compound  symmetry  system  theory  remark  result
Sn2GeN4  Imma  -  PET-MAD-S 1.6 (machine-learned potential)  -  bulk modulus K 194 GPa
Au3Cu2Ge  P4/mmm  Pb substituting for Ge, 1 in 4  r²SCAN-L  -  electronic density of states near the Fermi level (within about 0.4 eV) 0.315 states/eV per atom
Ni5Cu7  P3m1  -  HSE06  -  electronic density of states near the Fermi level (within about 0.4 eV) 0.273 states/eV per atom; degree of spin polarisation around E_F -15.54 %; largest on-site spin moment 1.140 Bohr magnetons
monoclinic Ba2Au6Tl5In  Pm, #6  -  PBEsol  -  heat of formation -0.35 eV atom⁻¹
orthorhombic YTaIr2Sb2  Pmn2_1, #31  (010) surface, thickness t = 9.0 Å  HSE06  doubtful: it includes the strain energy of another functional's geometry  surface energy γ 1.41 J m⁻²
hexagonal La3PuBr12  P-6, #174  -  PET-OMat-S (machine-learned potential)  -  bulk modulus K 26 GPa
Li2Sc2Ti3RuO12  P1  -  r2SCAN  -  largest on-site spin moment 1.481 Bohr magnetons
rhombohedral NiAgCu2  R-3m, #166  -  EAM (force field)  without LO-TO splitting  maximum zone-center phonon frequency (no LO-TO splitting) 262 cm-1
Ti2Co3Si  P63/mmc  (10-10) surface, 12.4 Å film  HISS  doubtful: it includes the strain energy of another functional's geometry  surface energy γ 2.91 J m⁻²
orthorhombic Ge5Si3C2  Imm2, #44  (100) surface, thickness t = 5.4 Å  r2SCAN  doubtful: the cells may differ in a second way, such as a distortion that only some of them made, so their differences needn't come from the stated change  surface energy γ 1.22 J m⁻²
trigonal FrAu3Se2  P-3m1, #164  magnesium-for-gold substitution, 1 of 18 replaced  HSE06  -  calculated max. energy gap near E_F 2.580 eV; calculated ε(lowest unoccupied) − ε(highest occupied) 0.000 eV
Pb5Se2Te3  R-3m  (11-20) surface, 6.7 Å film  r²SCAN+rVV10  -  CBM depth below vacuum 4.33 eV